First-principles data

At the RPBE//r²SCAN+rVV10 level, the reaction Zr* + 4 F* + 2 Ga(NMe2)3(g) → Zr vacancy + ZrF2(NMe2)2(g) + 2 GaF(NMe2)2(g) at a top Zr atom (originally bonded to 6 F) on ZrF<sub>4</sub> in the amorphous phase (periodic surface cell, 1.39 nm² in area) (remark: r2SCAN+rVV10 missed its lab check on which materials etch; one site of one small amorphous model) shows an overall reaction energy per removed atom of 2.00 eV.
According to RPBE//r²SCAN+rVV10, the reaction Sc* + 3 F* + HNMe2(g) → Sc vacancy + ScF2(NMe2)(g) + HF(g) at a top Sc atom (originally bonded to 6 F) on ScF3(100) at its sixfold site (1.62 nm² cell) (remark: r2SCAN+rVV10 missed its lab check on which materials etch; includes a rearrangement of the surface; the vacancy's form may be peculiar to r2SCAN+rVV10) has an overall reaction energy per removed atom of 5.42 eV.
At the r²SCAN+rVV10 level, the reaction Hf* + 4 F* + 3 HNMe2(g) → Hf vacancy + HfF(NMe2)3(g) + 3 HF(g) at a top Hf atom (originally bonded to 6 F; already out on the surface, 6.3 Å from its lattice site) on fluorinated m-HfO<sub>2</sub>(-111), F areal density 18.3 × 10¹⁴ cm⁻² (with surface reconstruction, 1.31 nm² surface cell) (remark: this method missed its lab check on which materials etch; the last uptake includes an O atom's return to its site; the surface has many rebuilt forms, and lower ones may exist; the surface is metastable, as it has a lower form) shows an overall reaction energy per removed atom of 6.04 eV.
At the r²SCAN+rVV10 level, the etch reaction HfF4(s) + 2 iPrOH(g) → HfF2(OiPr)2(g) + 2 HF(g) of HfF<sub>4</sub> (bulk) in C2/c shows an overall reaction energy per removed atom of 3.48 eV.
According to r²SCAN+rVV10, the reaction Ni* + 2 Cl* + HI(g) → NiClI(g) + HCl(g) at the added Ni atom (originally bonded to 4 Cl) on NiCl<sub>2</sub>(10-14) with one added NiCl<sub>2</sub> unit (periodic surface cell, 1.44 nm² in area) (remark: this method missed its lab check on which materials etch) has an overall reaction energy per removed atom of 1.23 eV.
At the r²SCAN+rVV10 level, the etch reaction GaF3(s) + 2 iPrOH(g) → GaF(OiPr)2(g) + 2 HF(g) of GaF<sub>3</sub> (bulk) in R-3c shows an overall reaction energy per removed atom of 3.29 eV.
At the rev-vdW-DF2//r²SCAN+rVV10 level, the reaction Mn* + 2 Cl* + PEt3(g) → Mn vacancy + MnCl2(PEt3)(g) at a top Mn atom (originally bonded to 5 Cl) on (10-14) surface of MnCl<sub>2</sub> (periodic surface cell, 1.58 nm² in area) (remark: not checked against measurements) shows an overall reaction energy per removed atom of 1.14 eV.
At the rev-vdW-DF2//r²SCAN+rVV10 level, the etch reaction CuCl(s) + THF(g) → CuCl(THF)(g) of CuCl (bulk) in F-43m (remark: only r2SCAN+rVV10 has a lab check's verdict) shows an overall reaction energy per removed atom of 0.76 eV.
According to RPBE//r²SCAN+rVV10, the etch reaction ZnF2(s) + N2H4(g) → ZnF2(N2H4)(g) of ZnF<sub>2</sub> (bulk) in P42/mnm (remark: only r2SCAN+rVV10 has a lab check's verdict) has an overall reaction energy per removed atom of 0.58 eV.
According to rev-vdW-DF2//r²SCAN+rVV10, the etch reaction SnF4(s) + 2 NMe3(g) → SnF4(NMe3)2(g) of SnF<sub>4</sub> (bulk) in I4/mmm (remark: only r2SCAN+rVV10 has a lab check's verdict) has an overall reaction energy per removed atom of -1.17 eV.
At the RPBE//r²SCAN+rVV10 level, the etch reaction PbF2(s) + 2 C2H6(g) → Pb(C2H5)2(g) + 2 HF(g) of bulk PbF2 in Fm-3m (remark: only r2SCAN+rVV10 has a lab check's verdict) shows an overall reaction energy per removed atom of 4.70 eV.
According to r²SCAN+rVV10, the reaction In* + 3 F* + 3 iPrOH(g) → In vacancy + In(OiPr)3(g) + 3 HF(g) at a top In atom (originally bonded to 6 F) on (01-12) surface of InF<sub>3</sub> (periodic surface cell, 1.17 nm² in area) (remark: this method missed its lab check on which materials etch) has an overall reaction energy per removed atom of 5.85 eV.